DFT results

* tetragonal CaLaS₂ (1 1 0) surface (P4/mmm, no. 123), 11.5-Å-thick slab: r2SCAN meta-GGA mean distance to the nearest neighbour 2.821 Å, distance between the film's outermost nuclei 8.934 Å, shortest distance between two atoms 2.755 Å
* orthorhombic copper indium disulfide (1 0 0) surface (Pnma, no. 62), 12.8-Å-thick slab: N12 calculated band gap 1.0 eV; vs experimental value: bulk CuInS2 (chalcopyrite): band gap 1.5 eV (direct, rounded value)
* RbK2LaBr6 (R3), neutral La vacancy, 40-atom cell, from the pure elements: GGA-PBEsol formation energy 10.9 eV
* monoclinic YAgSSe (P2₁, no. 4): r2SCAN meta-GGA volume 23 Å³/atom
* tetragonal RuPtNi₂Al₄ (P4/mmm, no. 123), Au_Ni (site 1 of 2), 1 of 8 replaced: SOGGA density of states within about 0.4 eV of the Fermi level 0.388 states/eV per atom
* monoclinic Mg₄In₂AsPN₈ (Pm, no. 6): SCAN0 calculated band gap 4.0 eV
* tetragonal Au₅Cu₄ (0 0 1) surface (I4/mmm, no. 139), 3.6-Å-thick slab: r2SCAN meta-GGA work function 4.8 eV
* hexagonal ordered Ta₀.₅Nb₀.₅Co₂ (P6̄m2, no. 187), V_Co⁰ (site 3 of 3), supercell size: 36 atoms: r2SCAN+rVV10 density of states within about 0.4 eV of the Fermi level 1.173 states/eV per atom, spin polarisation near the Fermi level -13.35 %, net spin moment of the cell 39.95 μB, largest spin moment on one atom 1.751 μB
* Co8Al (I4/mmm), (101) surface, 9.4 Å film: r2SCAN meta-GGA calculated band gap 0.0 eV
* monoclinic aluminum(III) oxide (0 0 1) surface (P2₁/c, no. 14), 10.1-Å-thick slab: HSE12s ionization energy 8.9 eV
* L12 Ni₃Ge, Pb_Ge, 1 of 8 replaced: optB86b-vdW (remark: doubtful: it includes the strain energy of another functional's geometry) substitution energy 2.0 eV
* double perovskite NaLaFeWO₆, Lu_La, 1 of 4 replaced: r2SCAN+rVV10 (remark: doubtful: it includes the strain energy of another functional's geometry) substitution energy 0.4 eV